Simulation summary

α-cristobalite SiO2(101) with 4.9 single silanols per nm², reaction O-GaMe2* + AcOH → O-GaMe(OAc)* + CH4 (co-reactant's ligand exchange; following O-H* + GaMe3 → O-GaMe2* + CH4; the grafted Ga is bonded to one O and one OH of the surface), 1.63 nm² cell
functional: HSE06-D3(BJ)//r²SCAN+rVV10
remark: not checked against measurements; includes a rearrangement of the surface
ΔE_ads of the pre-reaction complex (negative when bound): -1.00 eV

clean InP(110) surface, reaction Ga(C2H5)3(g) → Ga(C2H5)2* + C2H5* (dissociative adsorption; Ga(C2H5)2 goes to the P atom and C2H5 to the In atom) at two top atoms that face each other across a trough (bare In and bare P), 1.47 nm² supercell
functional: rev-vdW-DF2//r²SCAN+rVV10
remark: not checked against measurements
adsorption energy of the reactant before it reacts (negative values mean binding): -1.27 eV
overall reaction energy, from the separated reactants to the product: -1.23 eV